Calculated properties

rhombohedral Cu3VTeS3 [R3m] | r2SCAN meta-GGA | elastic stiffness C11 76.5 GPa | elastic stiffness C12 24.2 GPa | elastic stiffness C13 31.7 GPa | elastic stiffness C33 76.5 GPa | elastic stiffness C44 32.6 GPa | elastic stiffness C14 3.6 GPa
Co-1212 (Sr2YCu2CoO7) | r2SCAN+U and HSE06 | elastic stiffness C44 67.4 GPa | elastic stiffness C55 49.6 GPa | elastic stiffness C66 51.0 GPa
tetragonal YScO2S [P4mm] | r2SCAN meta-GGA | elastic stiffness C11 205 GPa | elastic stiffness C12 64.1 GPa | elastic stiffness C13 70.1 GPa | elastic stiffness C33 156 GPa | elastic stiffness C44 16.7 GPa | elastic stiffness C66 83.3 GPa
tetragonal aluminum thiophosphate [P-42c] | r2SCAN+rVV10 and r2SCAN | elastic stiffness C11 74.2 GPa | elastic stiffness C12 1.7 GPa | elastic stiffness C13 11.3 GPa | elastic stiffness C33 16.8 GPa | elastic stiffness C44 11.4 GPa | elastic stiffness C66 2.9 GPa
monoclinic silicon monotelluride [C2] | r2SCAN+rVV10 and r2SCAN | elastic stiffness C11 32.9 GPa | elastic stiffness C12 12.5 GPa | elastic stiffness C13 14.6 GPa | elastic stiffness C22 89.5 GPa | elastic stiffness C23 2.7 GPa | elastic stiffness C33 25.4 GPa
trigonal Ca(SCN)2·4H2O [P3221] | r2SCAN+rVV10 and r2SCAN | elastic stiffness C11 36.4 GPa | elastic stiffness C12 23.3 GPa | elastic stiffness C13 16.5 GPa | elastic stiffness C33 35.7 GPa | elastic stiffness C44 14.2 GPa | elastic stiffness C14 -0.7 GPa
orthorhombic yttrium oxytungstate [P212121] | r2SCAN meta-GGA | elastic stiffness C11 249 GPa | elastic stiffness C12 105 GPa | elastic stiffness C13 109 GPa | elastic stiffness C22 242 GPa | elastic stiffness C23 95.7 GPa | elastic stiffness C33 226 GPa
orthorhombic Ba2BiVO6 [Cmc21] | r2SCAN meta-GGA | elastic stiffness C44 19.7 GPa | elastic stiffness C55 17.9 GPa | elastic stiffness C66 6.3 GPa
monoclinic Bi6HfO8(PO4)2 [C2] | r2SCAN meta-GGA | elastic stiffness C11 86.6 GPa | elastic stiffness C12 24.8 GPa | elastic stiffness C13 45.6 GPa | elastic stiffness C22 159 GPa | elastic stiffness C23 30.1 GPa | elastic stiffness C33 129 GPa
rhombohedral Ni2ScAsO6 [R3] | r2SCAN+U and HSE06 | elastic stiffness C15 -11.9 GPa
Ruddlesden–Popper Ca3Mn2O7 [Cmc21] | r2SCAN+U and PBEsol+U | elastic stiffness C44 117 GPa | elastic stiffness C55 96.0 GPa | elastic stiffness C66 95.1 GPa
Th3P4-type hafnium(IV) nitride | r2SCAN meta-GGA | elastic stiffness C11 405 GPa | elastic stiffness C12 125 GPa | elastic stiffness C44 106 GPa